Computed values

| Formula | Space group | System | experiment | Functional | Work function [eV] |
|---|---|---|---|---|---|
| Sm₂CoGa₈(113) surface | P4/mmm | spin-paired calculation | - | r2SCAN meta-GGA | 3.96 |
| Nd5Ge3C | P63/mcm | (11-21) surface | - | r2SCAN meta-GGA | 2.50 |
| Nb₃B₂(210) surface | P4/mbm | - | Nb3B2 (P4/mbm): work function 3.3 eV (thermionic emission) | r2SCAN meta-GGA | 4.38 |
| ScGeSi(111) surface | Cmcm | - | - | r2SCAN meta-GGA | 4.13 |
| TiTe5 | Cmcm | (041) surface | - | r2SCAN+D4 | 4.63 |
| Sc₄Te₅Se(100) surface | C2/m | - | - | r2SCAN+rVV10 | 5.00 |
| antifluorite Rh₂P(111) surface | - | - | - | r2SCAN meta-GGA | 4.69 |
| AgAsS(011) surface | Pnma | - | - | r2SCAN+rVV10 | 5.24 |
| Ti3B2 | P4/mbm | (100) surface | - | DFT (PBEsol) | 3.63 |
| ThB₄(221) surface | P4/mbm | - | - | r2SCAN+rVV10 | 3.43 |
| HfNi₆Si₄(101̄1) surface | R3̄m | - | - | r2SCAN meta-GGA | 4.91 |
| TmCoGe₂(131) surface | Cmcm | spin-paired calculation | - | r2SCAN meta-GGA | 4.26 |
| TiNb₂C₂(0001) surface | R3̄m | - | - | r2SCAN meta-GGA | 4.73 |
| CdZr4N3 | P63/mmc | (10-12) surface | - | r2SCAN meta-GGA | 3.10 |
| Ti3Ta2B6 | Cmmm | (101) surface | - | r2SCAN meta-GGA | 4.26 |
| HoHg₃(101̄0) surface | P6₃/mmc | - | - | r2SCAN meta-GGA | 4.10 |